TASK gives an N vacancy near the interface of SiO2 on the polar faces of GaN (5.9 Å into the GaN from interface 2, the N face, (000-1), of GaN against SiO2, at a site bonded to 4 Ga) (remark: one site in one model; the same calculation in HSE06 missed its lab check) an effective correlation energy U for defect charge q = +1 of 2.53 eV and an effective correlation energy U for defect charge q = 0 of 0.06 eV.